cubic boron nitride (BN) (F4̄3m, #216), Si interstitial by r2SCAN with HSE06 band edges (remark: a lower state may be missing) => maximum stable charge state, q_max 4 e
polar orthorhombic (Pca21) HfO2 with Sn on 3.12% of the cation sites and uncompensated vacancies on 3.12% of the O sites, stress-free, one quasi-random Hf31SnO62 cell by HSE06 on r2SCAN+rVV10 geometries (remark: not checked against measurements) => theoretical E_gap (counting any defect levels) 2.5 eV
additional B atom in a-Ta₂N, in one cell, at the most stable site, with nearby atoms Ta 2.18, Ta 2.21, Ta 2.29, Ta 2.33, Ta 2.40, Ta 2.62 Å away, without zero-point energy by RPBE on rescaled r2SCAN geometries (remark: not checked against measurements; a learned potential made the glass) => solution energy at the most stable site (per atom, from α-rhombohedral B) -1.01 eV
a-In-Zn-O (cation ratio In:Zn = 1:3), O atom (bonded to 1 In and 2 Zn; 2.90 Å from the defect) at an O vacancy holding one H (charge +1; as H on metal; the missing O was bonded to 1 In and 3 Zn; nearest metals Zn at 2.0 Å, Zn at 2.0 Å, In at 2.4 Å, Zn at 2.4 Å and Zn at 3.2 Å) by r2SCAN (remark: such values missed their lab check; a learned potential made the glass) => ¹⁷O C_Q 3.91 MHz, ηQ 0.61
monoclinic IGZO (InGaZnO₄) (P2/m, #10), complex formed by an Al-on-Zn substitution and the O self-interstitial, Ga and Zn ordered in rows, charge 0, spin 1/2, about C1 symmetry, nucleus: Ga with 5 O at 1.82 to 2.18 Å, 1.82 Å from the atom with the most spin by r2SCAN on HSE06 geometries (remark: this charge is never the stable one) => ⁶⁹Ga quadrupole coupling constant -36.8 MHz, ∫(ρ↑ − ρ↓) dV over the atom's Voronoi cell -0.006 electrons
gaseous Co(MeCp)2 by r2SCAN-D4//PBE0-D3(BJ) (remark: a ground state's spin is unsure) => energy of the quartet relative to the doublet 64.1 kJ/mol
electron-impact dissociative attachment of CrO₂H₂ gas forming Cr(O)H₂ and O⁻ by r2SCAN-D4//ωB97X-D3(BJ) (remark: not checked against measurements; the double hybrid and the other functionals disagree) => 0 K thermochemical limit for the reaction 3.97 eV
gaseous WOCl4 by PBE0-D3(BJ) => total dipole moment 0.58 D, highest occupied molecular orbital eigenvalue, ε_HOMO -8.94 eV, theoretical E_LUMO − E_HOMO 4.01 eV, zero-point vibrational correction 23.2 kJ mol⁻¹, S°_298 383 J/(mol K), harmonic wavenumber of the strongest infrared band 391 1/cm
CH₂CHCHC(ads) → CHCHCHC(ads) + H(ads) on Si-terminated C54-phase TiSi₂(111) by optB88-vdW//rev-vdW-DF2 (remark: the same calculation in rev-vdW-DF2 missed its lab check; the surface itself rearranges) => transition-state energy relative to the adsorbed reactant 0.95 eV
a-Zn₂SiO₄, reaction Si-O + HF → Si-F + H-O of one molecule with one Si-O bond, local environment of one typical 1.63 Å bond: 4 O around the attacked Si, 1 Si and 2 Zn around the leaving O, whose remaining bonds make 122° and 129° with that bond by r2SCAN on r2SCAN+rVV10 geometries (remark: barely checked against measurements; a learned potential made the glass; other bonds change too; probably about 0.2 eV too low, to judge by coupled cluster on molecules; the search is unsure in glasses with a metal; the molecule is no longer intact at the start; a higher saddle may lie on the way) => energy barrier relative to the most stable pre-reaction complex at the bond 0.10 eV
bare monoclinic HfO2(-111), C atom (bonded to 2 H, C and S) of intact adsorbed EtSH, coverage 0.76 per nm² by r2SCAN on r2SCAN+rVV10 geometries (remark: at best metastable, as a reacted form is lower) => initial-state Bader charge of C (no core hole) 0.01 e, final-state Bader charge of C, including the core-hole charge -1.04 e, ΔN_Bader of the adsorbate (core-hole state minus ground state, overestimates charge transfer) 0.17
wurtzite CoO(0001) with 5.7 bridging OH per nm² (a model of cobalt's native oxide), reaction MoOF4 → MoOF3* + F*, 1.40 nm² cell, gas at 10 Pa by transition-state theory on rev-vdW-DF2//r2SCAN+rVV10 (remark: this method missed its lab check on sticking probabilities; a higher saddle may lie on the way; includes a rearrangement of the surface; other bonds change too; the product can fall back, so it assumes a further step that takes 1 s; this method nearly closes the oxide's gap) => log10 of the net rate per site in s⁻¹ at 150 °C, for this reaction in the absence of competing ones -1.2, log10 of the net rate per site in s⁻¹ at 250 °C, for this reaction in the absence of competing ones -0.9, log10 of the net rate per site in s⁻¹ at 350 °C, for this reaction in the absence of competing ones -0.7, log10 of the net rate per site in s⁻¹ at 450 °C, for this reaction in the absence of competing ones -0.5
clean (0001) facet of Ru, (cyclopentadienyl)trimethoxohafnium adsorbed on a full inhibitor layer of acetylacetone (enol) (bound by Hacac → C5H7O2* + ½ H2; 2.5 per nm²), supercell area of 1.57 nm² by transition-state theory on optB88-vdW//r2SCAN+rVV10 (remark: not checked against measurements; with estimated vibrations) => activation energy for molecular desorption from the Arrhenius equation at 250 °C 0.93 eV, log10 of the molecular desorption rate constant in s⁻¹ at 150 °C 7.3, log10 of the molecular desorption rate constant in s⁻¹ at 250 °C 9.4, log10 of the molecular desorption rate constant in s⁻¹ at 350 °C 10.8
Te solute atom at the [001] symmetric tilt Σ5 (210) grain boundary in face-centred cubic Cu, one segregated atom for every 0.86 nm² of boundary by r2SCAN (remark: not checked against measurements) => FS segregation energy with the solute in its most stable site on either fracture surface, substitutional site in bulk Cu as zero (negative = bound) -3.49 eV
an adlayer of N(CH3)2 on Al/Rh-terminated RhAl(110), 1.01 nm² cell by rev-vdW-DF2 (remark: at best metastable in rev-vdW-DF2; a forced packing, past saturation; may be far too high, as forms that rebuild the surface were set aside) => work function Φ at 7.9 nm⁻² 3.66 eV, average Bader charge per adsorbate at a coverage of 7.9 nm⁻² -0.69 e
Al/Ta-substituted SrHfO₃ in the perovskite structure (1 Hf-site Al and 1 Hf-site Ta per 8 f.u.), lowest arrangement found, stress-free, space group P-1, pseudocubic axes a ≤ b ≤ c, single domain at 0 K and fixed strain by LDA (remark: not checked against measurements) => ΔD/(ε0 ΔE) along c between E = ±1 MV/cm 37.9, induced polarisation along the c axis at 1 MV/cm 3.27 μC/cm2, stored energy density at 1 MV/cm along the c axis 1.63 J/cm³
amorphous SiO₂ with 4.1 OH/nm², reaction [C4H10O3P]* + Ru(dmbd)(CO)3 → [C4H10O3P]Ru(dmbd)(CO)2* + CO (Ru(dmbd)(CO)3 = tricarbonyl(2,3-dimethylbutadiene)ruthenium) at a full inhibitor layer of butylphosphonic acid (bound by BuPO3H2 + OH* → PC4H10O3* + H2O; 3.4 per nm²), less one molecule per cell,, supercell area of 1.45 nm² by r2SCAN+rVV10 (remark: an unconfirmed saddle; one patch of a glass that a learned potential made; the reference layer relaxed to a lower form; the slab has a lower form) => reacting Ru-O distance at the transition state 2.65 angstrom, reacting Ru-C distance at the transition state 2.61 angstrom
transition state of the gas-phase abstraction reaction between SnCl₂ and SiH₃ to give SnCl and SiH₃Cl, doublet-state reaction by ωB97X-D3(BJ) => magnitude of the imaginary vibrational frequency 199 1/cm, Sn–Si bond length (additional bond between the reactants) 2.81 angstrom, Sn–Si Mayer BO (additional inter-reactant bond) 0.55, net Hirshfeld charge on the first reactant moiety -0.04 e, net unpaired spin population on the atoms from the first reactant 0.66
a-In–Ga–Zn–O with cation ratio In:Ga:Zn = 3:2:1, Zn atom (neighbours O at 1.93, 1.96 and 2.05 Å; nearest metal Ga at 2.48 Å; 2.25 Å from the defect) at an O vacancy (charge +1; the missing O was bonded to 1 In, 1 Ga and 2 Zn; nearest metals Ga at 1.9 Å, Zn at 2.2 Å, Zn at 2.2 Å, In at 2.4 Å and In at 3.5 Å) by HSE06 on r2SCAN geometries (remark: a learned potential made the glass; it may ionize in a larger cell; this form is never the stable one in HSE06) => s-projected atomic spin population (PAW sphere) 0.076 electrons, p-orbital spin population in the atom's PAW sphere 0.071 electrons, net spin of d character in the atom's projector augmented-wave sphere 0.010 electrons
cubic gallium(III) arsenide (GaAs) (F4̄3m, #216), struck As lattice atom, PKA coordinated by 4 Ga, 144-atom supercell, 0 K, recoil direction [0.17 -1 0.01], 48° from the direction to a bonded neighbor, impact parameter 1.6 Å with the Ga atom 4.4 Å ahead, single trajectory, PKA energy 15.7 eV by PBEsol on r2SCAN geometries (remark: not checked against measurements) => max. PE over trajectory frames (perfect lattice taken as zero) 10.79 eV
gas-phase dissociative electron attachment e⁻ + ScCl2(OiPr) → ScCl2 + OiPr⁻ by ωB97M-V//ωB97X-D3(BJ) (remark: not checked against measurements) => 0 K thermochemical limit for the reaction 3.34 eV
Al₃Sc(111) slab with one Br atom substituted at the Sc site 4.9 Å below its Al/Sc-terminated surface, relaxed Br position: off-site by r2SCAN+rVV10 on rescaled rev-vdW-DF2 geometries (remark: the same calculation in rev-vdW-DF2 missed its lab check on pure metals) => substitutional formation energy E_f (μ_Br from gaseous HBr minus 1/2 H₂, μ_Sc from bulk solid Sc) 5.09 eV
a-In–Ga–Zn–O with cation ratio In:Ga:Zn = 1:2:1, In atom (neighbours O at 2.07, 2.11, 2.13, 2.16 and 2.20 Å; nearest metal Zn at 2.97 Å; 4.69 Å from the defect) at an O vacancy (charge +1; the missing O was bonded to 2 Ga and 1 Zn; nearest metals Zn at 1.8 Å, Ga at 1.8 Å, Ga at 2.9 Å, Ga at 3.2 Å and Ga at 3.2 Å) by LAK on r2SCAN geometries (remark: a learned potential made the glass; this form is never the stable one in HSE06) => s-projected atomic spin population (PAW sphere) 0.002 electrons, p-orbital spin population in the atom's PAW sphere 0.002 electrons, net spin of d character in the atom's projector augmented-wave sphere 0.001 electrons
asymmetric 35.4° grain boundary (1 -4 1)/(-11 -4 5) (Σ27) in fcc Ir by PBEsol with spin–orbit coupling + Landauer transport (remark: the same calculation in r2SCAN missed its lab check; a form of nearly equal energy has another resistance) => ASR (area-specific resistance) 0.649 fΩ m², ⟨R⟩ for electrons impinging from the (1 4̄ 1) grain 55.8 %, ⟨R⟩ for electrons impinging from the (1̄1 4̄ 5) grain 55.5 %, conductance per area from the Landauer formula 0.8576 ×10¹⁵ S/m²